AsRh₅Ti₂ [Pbam, No. 55] was studied in r2SCAN meta-GGA, where its plasma frequency equals 0.99 eV, its rms Fermi velocity equals 2.36 ×10⁵ m/s, its resistivity times mean free path equals 130 ×10⁻¹⁶ Ω m², its lowest plasma frequency equals 0.80 eV, its highest plasma frequency equals 1.13 eV and its resistivity times mean free path along best axis equals 91.0 ×10⁻¹⁶ Ω m².